DFT-PBEsol gives ZrTiC2 in Pmmn a formation energy of -0.86 eV per atom.
DFT-PBEsol gives Al1 Au2 Sn1 in #187 a formation energy of -0.26 eV per atom.
PET-OMAD-S (machine-learned potential) predicts that Ir2GaPb in P-6m2 has a formation energy of 0.13 eV per atom.
WC gives Co1 Ni1 Pt4 Ru2 in #166 (remark: doubtful: it includes the strain energy of another functional's geometry) a formation energy of 0.29 eV per atom.
rev-vdW-DF2 gives W2Mo2Se3Te5 in P3m1 a formation energy of -0.29 eV per atom.
MACE-MPA-0 (machine-learned potential) predicts that MoFe in P4/mmm has a formation energy of 0.18 eV per atom.
SevenNet-0 (machine-learned potential) gives Al11 Ni1 Ta4 in #21 a formation energy of -0.32 eV per atom.
DFT (LDA) gives As1 In4 P3 in #38 a formation energy of -0.21 eV per atom.
DFT (LDA) predicts that Mg6 O5 S1 in #10 (remark: doubtful: it includes the strain energy of another functional's geometry) has a formation energy of -2.80 eV per atom.
PBE+U predicts that Gd1 O4 Ta1 in #13 has a formation energy of -3.70 eV per atom.
DFT-PBEsol gives Ag4 Se3 in #166 a formation energy of 0.02 eV per atom.
PET-OMat-S (machine-learned potential) predicts that NiIn3 in P63/mmc (remark: doubtful: it relaxed to a cell whose proportions differ from the given one's by over 8%) has a formation energy of 0.10 eV per atom.
DFT-PBE predicts that O4 Si1 Sn1 in #4 has a formation energy of -2.05 eV per atom.
MACE-MPA-0 (machine-learned potential) gives As1 B4 In1 Sb4 in #160 a formation energy of 0.32 eV per atom.
DFT-PBEsol gives Sn4 Ti1 W1 in #43 a formation energy of -0.11 eV per atom.
DFT-PBE gives GaSc2N3 in P-3m1 a formation energy of -1.25 eV per atom.
PBE+D3(BJ) gives In2 Li1 in #164 a formation energy of -0.17 eV per atom.
DFT-PBE predicts that Ge1 Hf3 O8 in #25 has a formation energy of -2.95 eV per atom.
DFT-r2SCAN predicts that Fe1 O6 Sr2 Ta1 in #123 has a formation energy of -2.93 eV per atom.
PET-OMat-S (machine-learned potential) predicts that SnGe7Si4 in Cm has a formation energy of 0.05 eV per atom.
DFT-PBEsol predicts that Cu1 Pd1 Sn8 in #21 has a formation energy of -0.16 eV per atom.
r2SCAN+rVV10 gives W2S3Te in P3m1 (remark: doubtful: it includes the strain energy of another functional's geometry) a formation energy of -0.68 eV per atom.
SevenNet-l3i5 (machine-learned potential) gives Ge1 O8 Zr3 in #123 a formation energy of -2.68 eV per atom.
MACE-MPA-0 (machine-learned potential) gives Ba1 Hf1 O6 Pb1 Sr1 in #216 a formation energy of -2.66 eV per atom.